Simulation summary

CaNiPN (space group P4/nmm), (100) surface, 7.2 Å film / HSE06 / density of states N(E) averaged over approximately EF ± 0.2 eV: 0.305 states/eV per atom
HfInSe2 (space group R3m), (11-20) surface, 3.6 Å film / PBEsol (remark: doubtful) / E_vac − EF: 4.15 eV
AuRh2Mg8 (space group #2), neutral nitrogen interstitial (N_{i}), 33 atoms/cell / HSE12 / density of states N(E) averaged over approximately EF ± 0.4 eV: 0.255 states/eV per atom
SnCrO4 (100) (space group #119), 3.8 Å slab / HSE06 / ionization potential: 7.78 eV
W2MoO8 (space group #38), niobium at the tungsten position (Nb_{W}) (7-fold site), 1-in-6 replacement / PBEsol / substitutional energy: -2.10 eV
Al8Cu4RhCo3 (space group #44) / PBEsol / ΔHf: -0.49 eV/atom
Al6NAsSb4 (space group #5), neutral antimony vacancy (V_{Sb}) (site 1 of 4), 36 atoms per supercell, pure elements as reference / r2SCAN / energy of formation: 2.34 eV
EuBrI (space group #62), sulfur at the bromine position (S_{Br}), 1-in-8 replacement / r2SCAN / total spin moment ms of the cell: 55 μ_B / maximum local spin moment: 6.890 μ_B
rhombohedral BaBiO3 (space group R-3), (10-10) surface, 7.1 Å film / PBEsol / surface energy γ: 0.71 J m-2
Pd8In (space group I4/mmm) / PBEsol / atomic volume: 15.0 Å^3/atom
CuBO2 (110) (space group #122), 9.1 Å slab / LDA / electron affinity: 4.01 eV
Ni4Cu (space group I4/m) / r2SCAN / magnetization M: 0.52 μ_B/atom